Simulation summary

* rhombohedral Rh4Co in No. 166: PBEsol density of states within about 0.2 eV of the Fermi energy 1.283 states/eV per atom, spin polarization near the Fermi level -9.34 %, largest single-site spin moment (m_max) 1.721 μ_B
* monoclinic KMgAgS2 in No. 13, neutral O_i defect, 40-atom cell: HSE06 computed widest gap in the density of states around E_F 3.259 eV, computed gap between the highest occupied and lowest unoccupied levels 3.259 eV